First-principles data

| formula | symmetry | method | remark | highest Γ-point phonon frequency [cm⁻¹] |
|---|---|---|---|---|
| ordered AlP0.4As0.6 | Imm2, #44 | PET-MAD-S 1.6+D3(BJ) (machine-learned potential) | without LO-TO splitting | 445 |